Simulation summary

Within HSE, ZrMo₃C₂N₂ (C2/m, monoclinic) is found to have a D(E) averaged from about 0.4 eV below to about 0.4 eV above E_F of 0.177 states/eV per atom.
Within LDA, a neutral Oᵢ center in Ti₆Bi₂N (P3̄m1, trigonal) (27-atom cell) is found to have a D(E) averaged from about 0.4 eV below to about 0.4 eV above E_F of 1.060 states/eV per atom.
A neutral Ta(Zr) center (site 3 of 3) in Zr₃TaWC₅ (Cm, monoclinic) (30-atom cell) was studied in HSE, where its D(E) averaged from about 0.4 eV below to about 0.4 eV above E_F equals 0.207 states/eV per atom.
Within GGA-PBEsol, Zr₃Ti₅Au₂Ag₂ (Imm2, orthorhombic) is found to have a D(E) averaged from about 0.4 eV below to about 0.4 eV above E_F of 0.802 states/eV per atom and a formation energy referenced to the P4/mmm phases of Zr₄AuAg and Ti₄AuAg of 29.31 meV atom⁻¹.
Within HSE, a neutral V(C) center in TiFe₃C (Pm3̄m, cubic) (35-atom cell) is found to have a D(E) averaged from about 0.4 eV below to about 0.4 eV above E_F of 0.258 states/eV per atom.
Within r²SCAN, a Co(Ni) center (next to 4 Fe, 4 Mn and 4 Ni) in MnFe₅Ni₄ (P4/mmm, tetragonal) (12.5% Co) is found to have a D(E) averaged from about 0.4 eV below to about 0.4 eV above E_F of 0.623 states/eV per atom, a degree of spin polarisation around E_F of -56.26 %, a M_tot per cell of 41.08 μ_B and a largest local magnetic moment (spin contribution) of 3.407 μ_B.
Within LDA, Cd substituting for Mg (next to 10 Al and 2 Mg) in Mg3Al13 (Amm2) (1 in 6) is found to have a D(E) averaged from about 0.4 eV below to about 0.4 eV above E_F of 0.358 states/eV per atom.
Ca3Mg3Pd5AuGa6 (C2/m) (close pair) was studied in GGA-PBEsol, where its D(E) averaged from about 0.4 eV below to about 0.4 eV above E_F equals 0.399 states/eV per atom.
A neutral Oᵢ center in SrIn₅ (P6/mmm, hexagonal) (36-atom cell) was studied in r2SCAN+rVV10 (remark: doubtful), where its D(E) averaged from about 0.4 eV below to about 0.4 eV above E_F equals 0.454 states/eV per atom.
Within r²SCAN, Ta substituting for V in VMo7 (P4/mmm) (1 in 4) is found to have a D(E) averaged from about 0.4 eV below to about 0.4 eV above E_F of 0.516 states/eV per atom.
A Bi(Sn) center in A15 Ta₃Sn (25% Bi) was studied in HISS, where its D(E) averaged from about 0.4 eV below to about 0.4 eV above E_F equals 0.613 states/eV per atom.
Within r2SCAN+SOC, a Ni(Zn) center (site 3 of 5) in Ca₂Zn₇In (P4̄m2, tetragonal) (7.14% Ni) is found to have a D(E) averaged from about 0.4 eV below to about 0.4 eV above E_F of 0.452 states/eV per atom.
Within HSE, a neutral Cuᵢ center in MoSi₂O₆ (C2/c, monoclinic) (36-atom cell) is found to have a D(E) averaged from about 0.4 eV below to about 0.4 eV above E_F of 0.007 states/eV per atom, a M_tot per cell of 1 μ_B and a largest local magnetic moment (spin contribution) of 0.944 μ_B.
Sn substituting for Al in TiTa2AlC2 (P63/mmc) (1 in 8) was studied in GGA-PBEsol, where its D(E) averaged from about 0.4 eV below to about 0.4 eV above E_F equals 0.287 states/eV per atom.
IrCoNi2Al4 (Pmm2) was studied in GGA-PBEsol (remark: doubtful: the average over energy may be far from the value at the Fermi level itself, and can even change the other way), where its D(E) averaged from about 0.4 eV below to about 0.4 eV above E_F equals 0.470 states/eV per atom.
Within r²SCAN, Mg₂Rh₆C (Fm3̄m, cubic) is found to have a D(E) averaged from about 0.4 eV below to about 0.4 eV above E_F of 0.712 states/eV per atom.
PtPd₃Se₈ (C2/m, monoclinic) was studied in mBEEF, where its D(E) averaged from about 0.4 eV below to about 0.4 eV above E_F equals 0.323 states/eV per atom.
Within GGA-PBEsol, a neutral V(O) center in Sc₃InO (Pm3̄m, cubic) (35-atom cell) is found to have a D(E) averaged from about 0.4 eV below to about 0.4 eV above E_F of 0.750 states/eV per atom.
Within GGA-PBEsol, a neutral Cᵢ center in hafnium nitride (P6₃/mmc, hexagonal) (36-atom cell) is found to have a D(E) averaged from about 0.4 eV below to about 0.4 eV above E_F of 0.245 states/eV per atom.
Within GGA-PBEsol, NiAs-type ScTe (P63/mmc) is found to have a D(E) averaged from about 0.4 eV below to about 0.4 eV above E_F of 0.784 states/eV per atom.
An As(Rh) center in Nb₃Rh (Pm3̄n, cubic) (1 in 8) was studied in HSEsol, where its D(E) averaged from about 0.4 eV below to about 0.4 eV above E_F equals 0.549 states/eV per atom.
Within r²SCAN, a Pb(In) center (site 1 of 2) in Sr₉In₃O₂ (P3̄, trigonal) (1 in 9) is found to have a D(E) averaged from about 0.4 eV below to about 0.4 eV above E_F of 0.732 states/eV per atom.
Within r2SCAN+D3(BJ)+SOC, Be₁₂Nb (I4/mmm, tetragonal) is found to have a D(E) averaged from about 0.4 eV below to about 0.4 eV above E_F of 0.178 states/eV per atom.
Within WC, Ta₄FeCu (P4/mcc, tetragonal) is found to have a D(E) averaged from about 0.4 eV below to about 0.4 eV above E_F of 1.104 states/eV per atom.